DFT results

Task: estimate the DFT (PBEsol) result for a (11-20) slab of Sc4SnC2Se (space group P-6m2) (8.5 Å film).
Answer: work function 3.52 eV

Q: What does HSEsol give for a (001) slab of RhCo3Ni2Al6 (space group C2/m) (12.2 Å film) (remark: doubtful)?
A: The work function is 4.86 eV.